DFT results

Q: What does DFT (r2SCAN) give for AlIn₃P₄ (space group Amm2)?
A: The highest zone-center phonon frequency of the computed cell is 393.2 cm-1.

Q: What does DFT (PBEsol) give for the (001) surface of rock-salt SnSe (space group Fm-3m) (11.9 Å film)?
A: The surface formation energy is 0.2 J/m².

Task: estimate the DFT (PBE) result for a (0001) film of SiO2 (about 7 Å thick, with Se for the outermost O).
Answer: calculated Eg 2.4 eV

Task: estimate the HSE03 result for a (101̄0) slab of Sn₃STe₂ (space group P3̄m1) (film thickness 15.0 Å) (remark: doubtful: the step to a band edge, which was taken from another method's bands, may not hold here).
Answer: calculated lowest direct band-gap energy E_dir 0.174 eV